- tetragonal Ba1 Ru1 Si1 (space group #129): DFT (r2SCAN) magnitude of CQ(Ru) 109 MHz, position of the highest-frequency peak in the ruthenium NQR spectrum 32.8 MHz, EFG tensor eigenvalue Vzz for Si 2.04 ×10²¹ V/m², EFG asymmetry parameter η at the Si site 0.00
- orthorhombic As2 F12 Mn1 O4 S2 (space group #43): r2SCAN+U hydrostatic pressure coefficient of the energy gap 182 meV/GPa, calculated band-gap deformation potential dE_g/d ln V -1.77 eV, calculated volume deformation potential of the minimum direct band gap -1.80 eV, slope of ln(magnetic moment) vs. ln(volume) 0.00, bulk modulus of elasticity 9.7 GPa
- orthorhombic Ga5 Pd1 Sc6 (space group #65): DFT (r2SCAN) shortest Sc–Ga bond length 2.85 Å, shortest Sc–Pd bond length 2.87 Å
- tetragonal Co2 Sc1 Ti2 (space group #139): DFT (r2SCAN) partial DOS of Sc 3d states at EF per eV and Sc atom 0.60, partial DOS of Ti 3d states at EF per eV and Ti atom 0.58, partial DOS of Co 3d states at EF per eV and Co atom 0.28
- orthorhombic Mn3 Rb2 Se4 (space group #72): r2SCAN+rVV10 modulus of rigidity 15.9 GPa, modulus of elasticity 40.2 GPa, negative ratio of transverse to axial strain 0.26, crystal density 4.44 g/cm^3, bulk modulus of elasticity 27.9 GPa, universal anisotropic index 0.09
- monoclinic Ba2 Bi1 Np1 O6 (space group #12): DFT (r2SCAN) electron effective mass m* 22.00 m_0
- monoclinic Ni1 Ru1 Se4 (space group #14): r2SCAN shifted to the HSE06 gap refractive index extrapolated to infinite wavelength 3.89, high-frequency dielectric constant 15.1, refractive index at 589 nm 4.74, static electronic birefringence 0.198, birefringence Δn at 589 nm 0.357, direct absorption onset at α = 1 μm⁻¹ 1.09 eV
- triclinic Ag4 Ni1 O6 Te1 (space group #2): r2SCAN+U conduction-band effective mass at 10° from [011] 0.29 m_0, conduction-band effective mass at 12° from [1−11] 0.47 m_0, me* (18° from a*) 0.56 m_0
- LaMgAl (space group Imma): DFT (r2SCAN) density of electronic states at εF 0.48 per eV per atom
- rhombohedral Lu3 Mg2 S8 V1 (space group #166): DFT (r2SCAN) density of states effective mass for electrons 2.4 m_0, effective DOS Nc (T = 300 K) 9.3e+19 per cm³, E(next same-spin CB) − E(lowest CB) 1.00 eV, effective mass of holes 5.3 m_0, DOS effective mass m*_DOS (holes) 5.7 m_0, effective density of states in the valence band at 300 K 3.4e+20 per cm³
- hexagonal Bi1 K1 Rb2 (space group #194): r2SCAN+rVV10 E_hull 1 meV/atom, E_coh per atom 1.78 eV/atom, crystal density 3.64 g/cm^3, SOC-corrected formation energy -0.494 eV/atom
- orthorhombic As2 Ca1 Hg1 Sr1 (space group #36): r2SCAN+rVV10 calculated minimum direct band gap with spin-orbit coupling 0.48 eV